DFT results

r²SCAN+D3(BJ)+SOC run on Hf2N [Pnnm], (010) surface, 10.9 Å film finished: density of states within about 0.2 eV of the Fermi level = 0.619 states/eV per atom
MGGAC run on cubic Ag1 Au1 Sb1 [F4̄3m], (110)-oriented surface, 9.1 Å thick film (remark: doubtful) finished: density of states within about 0.2 eV of the Fermi level = 0.381 states/eV per atom
r²SCAN run on cubic Co1 Fe1 Ga1 Si1 [F4̄3m], (110)-oriented surface, 7.9 Å thick film (remark: doubtful: the cells may be in different spin or electronic states, so their differences needn't come from the stated change) finished: density of states within about 0.2 eV of the Fermi level = 0.509 states/eV per atom
PBEsol run on orthorhombic Ir1 Pt1 Si2 Zr2 [Pmn2₁], (100)-oriented surface, 7.8 Å thick film finished: density of states within about 0.2 eV of the Fermi level = 0.748 states/eV per atom